First-principles data

formula, space group, case, functional, remark, photon energy at which absorption reaches 1 per μm [eV]
monoclinic vanadium trioxide, -, "gap: own, wavelength: 589, thickness: 500", "r2SCAN+U with independent particles and r2SCAN+U's gap, where absorption reaches 1 per μm", "by direct transitions alone, 0.10 eV above the indirect gap", 0.87
Ca2I3Sn, P3m1, "gap: HSE06, wavelength: 589, thickness: 500", "r2SCAN+rVV10 with independent particles and HSE06's gap, where absorption reaches 1 per μm", "by direct transitions alone, 0.42 eV above the indirect gap", 1.72
Sb2O5 (diantimony pentoxide), C2/c, "gap: G0W0, wavelength: 589, thickness: 500", "r2SCAN with independent particles and G0W0's gap, where absorption reaches 1 per μm", "by direct transitions alone, 0.23 eV above the indirect gap", 3.16